First-principles data

r2SCAN gives monoclinic N3Ta5V (Cm) a mean distance from the V site to its 3 nearest neighbours of 2.073 Å.